Simulation summary

Formula, Symmetry, Functional, Largest shear thickness coupling k2 [%], Largest clamped film e31f [C/m²], Largest harvesting figure [GPa]
B2S2O9, C2, r²SCAN+rVV10 and r²SCAN, 0.8, 0.12, 0.3
Ca2ZnSi2O7, "P-421m, #113", DFT (r2SCAN), 0.7, 0.20, 0.4
ZnMnFe4O8, "F-43m, #216", r²SCAN+U and HSE06, 0.1, 0.14, 0.14
MgNbRuIn, "F-43m, #216", DFT (r2SCAN), 23.1, 3.41, 22.1
Mg3Ga2Se6, "R3, #146", r²SCAN+rVV10 and r²SCAN, 2.4, 0.23, 0.72
BaCrF5, P212121, r²SCAN+U and HSE06, 0.4, 0.10, 0.1
Li2CaHfF8, I-4, DFT (r2SCAN), 0.6, 0.18, 0.51
Gd3CuSnS7, "P63, #173", r²SCAN and HSE06, 9.7, 0.81, 4.6
CaH4C4O6 (calcium tartrate), "C2221, #20", DFT (r2SCAN), 0.6, 0.12, 0.28
BaVS3 (barium vanadium sulfide), "Cc, #9", r²SCAN and HSE06, 3.8, 0.40, 1.3
GaAlAsP, R3m, DFT (r2SCAN), 0.2, 0.12, 0.2
Gd3Y13O24, "P1, #1", r²SCAN and HSE06, 0.0, 0.01, 0
CsDySiS4, "P212121, #19", r²SCAN+rVV10 and r²SCAN, 0.0, 0.04, 0.02
InB5O8(OH)2, C2, DFT (r2SCAN), 0.9, 0.39, 2.4
ZnAl2Se4 (zinc aluminum selenide), "I-4, #82", DFT (r2SCAN), 0.3, 0.10, 0.1
CdAs2 (cadmium diarsenide), "I4122, #98", r²SCAN+rVV10 and r²SCAN, 0.4, 0.22, 0.3